Computed values

formula & functional & remark & Ta-H bond length in the transition state (breaking bond) [Å] & magnitude of the TS imaginary frequency with the slab atoms held fixed [1/cm] & net charge on the adsorbate at the saddle point (Bader partitioning) [e] & ZPE difference between transition state and initial state [eV] \\
\hline
reaction TaH(NH3)Cp2* → Ta(NH3)Cp2* + H* on N-terminated ε-TaN(10-11) & rev-vdW-DF2 & the barrier may be far too high, as the path may not begin at the reactant's lowest pose & 2.08 & 81 & -0.74 & -0.08 \\